DFT results

When an O atom (bonded to 2 In and 1 Ga; 3.89 Å from the defect) at interstitial H (charge -1; as a hydroxyl; nearest metals Zn at 2.5 Å, In at 2.7 Å, In at 2.9 Å, Zn at 3.0 Å and In at 3.4 Å) in a-InGaZnO$_{4}$ at a low density of 5.24 g/cm³ is calculated with DFT-r2SCAN (remark: not checked against measurements; a learned potential made the glass; the structure isn't a minimum in HSE06; it may ionize in a larger cell; metals trap two of the electrons, and in HSE06 such forms are almost never as stable as charge +1; without the cell's charged background, about 0.2 eV higher per unit of positive charge; with the core hole its sign may differ), the initial-state ΔBE(O 1s) vs. the O mean in the defect-free film is 0.27 eV and the initial-state contribution to the O 1s binding energy shift, referenced to the same atom with no defect present is -0.03 eV.